Simulation summary

r²SCAN+rVV10 run on BaMg₂P₂ [P-3m1] finished: B/G = 1.35, longitudinal sound velocity = 5.81 km/s, shear sound velocity = 3.55 km/s, average speed of sound = 3.92 km/s, θD = 399 K, κ_min = 0.84 W/m·K
r2SCAN run on EuAu₂Si₂ [I4/mmm] finished: wavelength of the dip in R(λ) = 650 nm, reflectance at the local minimum of the reflection spectrum = 44 %
r2SCAN run on Zr₃Ru₂RhGa₃ [P-62m] finished: shear modulus μ = 52.3 GPa, modulus of elasticity in tension = 142 GPa, Poisson coefficient = 0.36, density ρ = 8.63 g/cm³, bulk modulus under hydrostatic loading = 162 GPa, AU = 1.1
r2SCAN run on Mg₂IrGa₃ [P6₃/mmc] finished: imaginary part of the interband dielectric function at 3 eV = 18, imaginary part of the interband dielectric function at 5 eV = 11
r2SCAN run on RbYbP₄O₁₂ [P2₁/c] finished: absolute VBM↑–VBM↓ separation = 0.21 eV
r2SCAN run on SrIrAs2 [R-3m] finished: absorption cross section per unit volume of a small sphere in water from 400 to 700 nm = 12 μm²/μm³, absorption cross section per unit volume of a small sphere in water from 700 to 1350 nm = 11 μm²/μm³
r²SCAN+rVV10 shifted to the HSE06 gap run on Fr3GaO3 [C2/m] finished: threshold energy for direct absorption of 1 per micrometer = 3.86 eV, computed absorption onset relative to the band gap = 0.33 eV, threshold energy for direct absorption of 10 per micrometer = 4.71 eV, direct contribution to the absorption coefficient at 589 nm = 0.00 per μm, photovoltaic efficiency limit of a 0.5 μm film from direct optical transitions = 0.2 %
r2SCAN run on CrPt₆Ga [P4/mmm] finished: imaginary part of the interband dielectric function at 3 eV = 17, imaginary part of the interband dielectric function at 5 eV = 6.8
r²SCAN+rVV10 run on SnTaS₃ [Pnma] finished: L* value = 66, color coordinate a* = 3, CIELAB b* = 10, chroma C* = 10
r2SCAN run on GaHfF₅ [C2/c] finished: computed V(∂Eg^dir/∂V) = -1.87 eV, bulk modulus under hydrostatic loading = 8.6 GPa
r2SCAN run on Rb₂ScInO₄ [P-3m1] finished: energy separation between the two highest valence bands = 0.00 eV
r2SCAN run on La₂Cu₃AgAs₄ [P-4m2] finished: mean energy of the filled silver 4d states measured from the Fermi level = -5.78 eV, As 4s orbital occupancy per atom = 1.6, mean energy of the filled arsenic 4s states measured from the Fermi level = -11.69 eV, As 4p orbital occupancy per atom = 3.9, mean energy of the filled arsenic 4p states measured from the Fermi level = -3.93 eV